Calculated properties

According to PBEsol, RbScTe2 (R-3m, no. 166) (+0.5% uniaxial strain along [1-100]) (remark: doubtful) has a direction-averaged optical dielectric constant of 8.361 and a static refractive index n(0) averaged over directions of 2.892. According to PBEsol, RbVN2 (Fd-3m, no. 227) (remark: doubtful) has a direction-averaged optical dielectric constant of 18.79 and a static refractive index n(0) averaged over directions of 4.335. At the PBEsol level, PbLaLiSeTe2 (Cmcm) shows a direction-averaged optical dielectric constant of 11.79 and a static refractive index n(0) averaged over directions of 3.434. At the r2SCAN level, La2Ga2O2Se3S (Pmc21, no. 26) shows a direction-averaged optical dielectric constant of 6.973 and a static refractive index n(0) averaged over directions of 2.641.